DFT results

Crystal & Case & Theory & Remark & Result \\
\hline
Σ51 (117)[1-10] symmetric tilt grain boundary in fcc Cu & 48-site bicrystal, 2.5 Å wide at its narrowest, GBs every 12 Å, 450 eV basis cutoff, strained along the GB normal at 0 K with lateral lattice constants fixed, ε = 0 at the pristine bicrystal length, positive = tensile & PBEsol & not fully relaxed & normal stress (at 18.75% strain) 12.5 GPa; normal stress (at 19.5% strain) 12.3 GPa; normal stress (at 21% strain) 13.2 GPa \\
fcc Au with Sn in place of Au at its Σ7 (321)[-111] symmetric tilt grain boundary & one Sn per 0.32 nm² of grain boundary, 0 K tensile test along the boundary normal without Poisson contraction, 44-site bicrystal, smallest width 5.1 Å, boundary separation 12 Å, strain referenced to the pristine bicrystal length, tensile positive & r2SCAN & - & normal stress (at 15% strain) 6.2 GPa; normal stress (at 18% strain) 6.6 GPa; normal stress (at 21% strain) 6.7 GPa; normal stress (at 24% strain) 6.6 GPa \\
Σ9 (221)[1-10] symmetric tilt GB in fcc Ag with substitutional Ga & one Ga per 0.51 nm² of grain boundary, 0 K tensile test along the boundary normal without Poisson contraction, 80-site bicrystal, smallest width 5.8 Å, boundary separation 14 Å, strain referenced to the pristine bicrystal length, tensile positive & RPBE & - & normal stress (at 0% strain) 0.5 GPa; normal stress (at 3% strain) 2.5 GPa; normal stress (at 6% strain) 4.1 GPa; normal stress (at 9% strain) 5.3 GPa; normal stress (at 9.75% strain) 5.2 GPa; normal stress (at 10.5% strain) 5.2 GPa \\